First-principles data

r2SCAN+rVV10 run on Mo(110)-(2×1)-O (θ = 1/2, 3-fold hollow sites), surface Mo atom (bonded to O, H and 10 Mo; 1.2 Å below the adsorbate-free surface's top heavy atom; one of 2 alike) beside adsorbed atomic H, adsorbed at an areal density of 0.89/nm² finished: bond length Mo-O = 2.05 Å, bond length Mo-H = 2.08 Å, shortest bond length Mo-Mo = 2.60 Å, longest bond length Mo-Mo = 3.21 Å
r2SCAN+rVV10 run on amorphous SiO2 after drying, with 1.4 free OH/nm² and exposed, strained Si centers, Mo atom (bonded to O and 4 Cl, and to O of the surface) of intact adsorbed MoOCl4, adsorbed at an areal density of 0.69/nm² (remark: one small patch, and a learned potential made the glass; the surface is metastable, as it has a lower form; at best metastable, as a reacted form is lower) finished: bond length Mo-O = 1.66 Å, shortest bond length Mo-Cl = 2.24 Å, longest bond length Mo-Cl = 2.51 Å, bond length Mo-O (to the surface) = 2.25 Å, height above the adsorbate-free surface's top heavy atom = 1.7 Å
r2SCAN+rVV10 run on pristine Ru(0001), Mo atom (in Cl3MoO; bonded to O and 3 Cl, and to 2 Ru of the surface) of the adsorbed product of the step MoOCl4 → MoOCl3* + Cl*, adsorbed at an areal density of 0.99/nm² (remark: the product may have lower forms) finished: bond length Mo-O = 1.78 Å, shortest bond length Mo-Cl = 2.37 Å, longest bond length Mo-Cl = 2.70 Å, shortest bond length Mo-Ru (to the surface) = 2.38 Å, longest bond length Mo-Ru (to the surface) = 2.78 Å, height above the adsorbate-free surface's top heavy atom = 2.0 Å
r2SCAN+rVV10 run on amorphous HfO2 with 6.7 OH groups/nm², Mo atom (in Cl4MoO; bonded to O and 4 Cl, and to O of the surface) of reacted MoOCl4 (split into Cl3MoO (on O) and Cl (on Hf)), adsorbed at an areal density of 0.84/nm² (remark: one small patch, and a learned potential made the glass; other products may be lower) finished: bond length Mo-O = 1.67 Å, shortest bond length Mo-Cl = 2.29 Å, longest bond length Mo-Cl = 2.91 Å, bond length Mo-O (to the surface) = 1.83 Å, height above the adsorbate-free surface's top heavy atom = 1.8 Å
r2SCAN+rVV10 run on amorphous Al2O3 with 7.2 OH groups/nm², Mo atom (bonded to O and 4 Cl, and to O of the surface) of intact adsorbed MoOCl4, adsorbed at an areal density of 0.90/nm² (remark: one small patch, and a learned potential made the glass; the surface is metastable, as it has a lower form) finished: bond length Mo-O = 1.66 Å, shortest bond length Mo-Cl = 2.30 Å, longest bond length Mo-Cl = 2.37 Å, bond length Mo-O (to the surface) = 2.22 Å, height above the adsorbate-free surface's top heavy atom = 1.2 Å